Computed values

We ran MACE-MPA-0 (machine-learned potential) on GaB$_{2}$P$_{3}$ (P3m1) and found that its E$_{form}$ is -0.2 eV atom⁻¹.